| Compound | Theory | Directional harmonic mean hole mass ⟨1/mh*⟩⁻¹ [mₑ] |
|---|---|---|
| 9R-BaSiO3 | GGA-PBEsol | 1.699 |